First-principles data

Crystal & Case & Theory & Remark & Result \\
\hline
a 3-atom Rh cluster on bare MgO(100) & lowest heaped or upright form & r2SCAN+rVV10 & - & min. d(Rh–Rh), intracluster 2.32 Å; closest contact with a surface O atom 2.09 Å; Σq_Bader over the cluster atoms -0.38 e; net Hirshfeld spin moment of the cluster 2.7 μB; cluster/support interaction energy with the isolated cluster kept at its adsorbed geometry (positive for attraction) 2.79 eV \\
Rh_4 cluster on uncovered β-Si$_{3}$N$_{4}$(0001) & most favorable stacked or standing-up configuration & r2SCAN+rVV10 & the surface is metastable, as it has a lower form & min. d(Rh–Rh), intracluster 2.42 Å; closest contact with a surface N atom 1.97 Å; Σq_Bader over the cluster atoms -0.23 e; net Hirshfeld spin moment of the cluster 1.7 μB; cluster/support interaction energy with the isolated cluster kept at its adsorbed geometry (positive for attraction) 11.51 eV \\
Rh cluster with 3 atoms on Ru(0001) & most favorable stacked or standing-up configuration & r2SCAN+rVV10 & - & min. d(Rh–Rh), intracluster 2.45 Å; closest contact with a surface Ru atom 2.39 Å; Σq_Bader over the cluster atoms -0.27 e; net Hirshfeld spin moment of the cluster 1.7 μB; cluster/support interaction energy with the isolated cluster kept at its adsorbed geometry (positive for attraction) 7.66 eV \\
Rh_4 cluster supported on a WS$_{2}$ monolayer & most stable flat-lying geometry & r2SCAN+rVV10 & - & min. d(Rh–Rh), intracluster 2.84 Å; closest contact with a surface S atom 2.12 Å; Σq_Bader over the cluster atoms 0.56 e; net Hirshfeld spin moment of the cluster 3.0 μB; cluster/support interaction energy with the isolated cluster kept at its adsorbed geometry (positive for attraction) 7.00 eV \\
Rh cluster with 3 atoms on Cu(100) & most stable flat-lying geometry & r2SCAN+rVV10 & - & min. d(Rh–Rh), intracluster 2.44 Å; closest contact with a surface Cu atom 2.46 Å; Σq_Bader over the cluster atoms -0.64 e; net Hirshfeld spin moment of the cluster 2.1 μB; cluster/support interaction energy with the isolated cluster kept at its adsorbed geometry (positive for attraction) 9.76 eV \\
a 4-atom Rh cluster on Pt(111) & lowest heaped or upright form & r2SCAN+rVV10 & the program warned about an electronic state; its magnetic state differs between methods & min. d(Rh–Rh), intracluster 2.45 Å; closest contact with a surface Pt atom 2.59 Å; Σq_Bader over the cluster atoms 0.62 e; net Hirshfeld spin moment of the cluster 5.8 μB; cluster/support interaction energy with the isolated cluster kept at its adsorbed geometry (positive for attraction) 8.75 eV \\
supported Rh_6 cluster on bare AlN(10$\bar{1}$0) & most favorable stacked or standing-up configuration & r2SCAN+rVV10 & - & min. d(Rh–Rh), intracluster 2.46 Å; closest contact with a surface N atom 2.06 Å; Σq_Bader over the cluster atoms -1.01 e; net Hirshfeld spin moment of the cluster 3.9 μB; cluster/support interaction energy with the isolated cluster kept at its adsorbed geometry (positive for attraction) 10.91 eV \\
a 4-atom Rh cluster on bare monoclinic HfO2(-111) & lowest flat-lying form & r2SCAN+rVV10 & - & min. d(Rh–Rh), intracluster 2.33 Å; closest contact with a surface O atom 2.12 Å; Σq_Bader over the cluster atoms 0.14 e; net Hirshfeld spin moment of the cluster 3.8 μB; cluster/support interaction energy with the isolated cluster kept at its adsorbed geometry (positive for attraction) 5.66 eV \\
Rh_2/c-TaN(100) (clean surface, distorted cubic substrate) & most stable flat-lying geometry & GGA-PBEsol & a soft, vacancy-free slab, unlike the real crystal & min. d(Rh–Rh), intracluster 2.71 Å; closest contact with a surface N atom 1.93 Å; Σq_Bader over the cluster atoms -0.80 e; net Hirshfeld spin moment of the cluster 0.0 μB; cluster/support interaction energy with the isolated cluster kept at its adsorbed geometry (positive for attraction) 8.30 eV \\
2-atom Rh nucleus on H-terminated Si(110) (1 H per top Si) & energetically lowest form found, including reactive binding to the surface & r2SCAN+rVV10 & it reacts with the surface, and a lower structure may well be missing & min. d(Rh–Rh), intracluster 2.75 Å; closest contact with a surface H atom 1.62 Å; net Hirshfeld spin moment of the cluster 0.0 μB; cluster/support interaction energy with the isolated cluster kept at its adsorbed geometry (positive for attraction) 7.71 eV \\
Rh_6 on the α-cristobalite SiO$_{2}$(101) surface, surface Cl concentration 4.9 nm⁻² & most favorable stacked or standing-up configuration & r2SCAN+rVV10 & may include a change of the surface itself; an atom lies within the surface & min. d(Rh–Rh), intracluster 2.41 Å; closest contact with a surface O atom 2.20 Å; Σq_Bader over the cluster atoms 0.34 e; net Hirshfeld spin moment of the cluster 0.1 μB; cluster/support interaction energy with the isolated cluster kept at its adsorbed geometry (positive for attraction) 2.57 eV \\
cluster of 2 Rh atoms on a single layer of 1T-SnS$_{2}$ & most stable flat-lying geometry & r2SCAN+rVV10 & the flat form isn't level & min. d(Rh–Rh), intracluster 2.62 Å; closest contact with a surface S atom 2.27 Å; Σq_Bader over the cluster atoms 0.39 e; net Hirshfeld spin moment of the cluster 1.1 μB; cluster/support interaction energy with the isolated cluster kept at its adsorbed geometry (positive for attraction) 6.19 eV \\
supported Rh_5 cluster on bare RuO$_{2}$(110) & most stable flat-lying geometry & GGA-PBEsol & the slab's magnetism may be an artefact & min. d(Rh–Rh), intracluster 2.43 Å; closest contact with a surface O atom 1.93 Å; Σq_Bader over the cluster atoms 1.67 e; net Hirshfeld spin moment of the cluster 0.0 μB; cluster/support interaction energy with the isolated cluster kept at its adsorbed geometry (positive for attraction) 10.82 eV \\
cluster of 4 Rh atoms on TiN(111) where the next N layer is replaced in full by O & most stable flat-lying geometry & r2SCAN+rVV10 & its magnetic state differs between methods; an idealized termination & min. d(Rh–Rh), intracluster 2.39 Å; closest contact with a surface O atom 2.09 Å; Σq_Bader over the cluster atoms 1.12 e; net Hirshfeld spin moment of the cluster 6.5 μB; cluster/support interaction energy with the isolated cluster kept at its adsorbed geometry (positive for attraction) 3.48 eV \\
Rh cluster with 4 atoms on Ag(111) & most stable flat-lying geometry & r2SCAN+rVV10 & - & min. d(Rh–Rh), intracluster 2.41 Å; closest contact with a surface Ag atom 2.66 Å; Σq_Bader over the cluster atoms -0.20 e; net Hirshfeld spin moment of the cluster 4.8 μB; cluster/support interaction energy with the isolated cluster kept at its adsorbed geometry (positive for attraction) 7.02 eV \\
a 5-atom Rh cluster on bare β-Mo2N(001) & lowest heaped or upright form & GGA-PBEsol & - & min. d(Rh–Rh), intracluster 2.46 Å; closest contact with a surface N atom 1.94 Å; Σq_Bader over the cluster atoms -1.72 e; net Hirshfeld spin moment of the cluster 0.0 μB; cluster/support interaction energy with the isolated cluster kept at its adsorbed geometry (positive for attraction) 16.18 eV \\
a 6-atom Rh cluster on monolayer MoSe2 & lowest heaped or upright form & r2SCAN+rVV10 & - & min. d(Rh–Rh), intracluster 2.42 Å; closest contact with a surface Se atom 2.32 Å; Σq_Bader over the cluster atoms 0.08 e; net Hirshfeld spin moment of the cluster 3.9 μB; cluster/support interaction energy with the isolated cluster kept at its adsorbed geometry (positive for attraction) 6.75 eV \\
a 3-atom Rh cluster on bare rutile TiO2(110) & lowest heaped or upright form & r2SCAN+rVV10 & depends on the slab's thickness & min. d(Rh–Rh), intracluster 2.40 Å; closest contact with a surface O atom 2.08 Å; Σq_Bader over the cluster atoms 0.45 e; net Hirshfeld spin moment of the cluster 2.9 μB; cluster/support interaction energy with the isolated cluster kept at its adsorbed geometry (positive for attraction) 4.14 eV \\
supported Rh_6 cluster on bare RuAl(110) & most favorable stacked or standing-up configuration & GGA-PBEsol & - & min. d(Rh–Rh), intracluster 2.46 Å; closest contact with a surface Al atom 2.39 Å; Σq_Bader over the cluster atoms -2.28 e; net Hirshfeld spin moment of the cluster 0.5 μB; cluster/support interaction energy with the isolated cluster kept at its adsorbed geometry (positive for attraction) 16.19 eV \\
3-atom Rh cluster on bare NiSi(010), in the setting Pnma, whose b is the shortest axis & energetically lowest form found, including reactive binding to the surface & r2SCAN+rVV10 & may include a change of the surface itself; it reacts with the surface, and a lower structure may well be missing; the thin slab distorts; the surface is metastable, as it has a lower form & min. d(Rh–Rh), intracluster 2.83 Å; closest contact with a surface Si atom 2.29 Å; Σq_Bader over the cluster atoms -2.48 e; net Hirshfeld spin moment of the cluster 0.0 μB; cluster/support interaction energy with the isolated cluster kept at its adsorbed geometry (positive for attraction) 17.59 eV \\
5-atom Rh nanocluster on the clean (10$\bar{1}$0) face of wurtzite-type ZnO & most stable flat-lying geometry & r2SCAN+rVV10 & the flat form isn't level & min. d(Rh–Rh), intracluster 2.35 Å; closest contact with a surface O atom 2.09 Å; Σq_Bader over the cluster atoms 0.30 e; net Hirshfeld spin moment of the cluster 3.0 μB; cluster/support interaction energy with the isolated cluster kept at its adsorbed geometry (positive for attraction) 6.93 eV \\
2-atom Rh cluster on hydroxylated α-Al$_{2}$O$_{3}$(0001), with 15.3 bridging OH per nm² & most stable flat-lying geometry & r2SCAN+rVV10 & - & min. d(Rh–Rh), intracluster 2.29 Å; closest contact with a surface H atom 2.18 Å; Σq_Bader over the cluster atoms -0.01 e; net Hirshfeld spin moment of the cluster 3.8 μB; cluster/support interaction energy with the isolated cluster kept at its adsorbed geometry (positive for attraction) 1.45 eV \\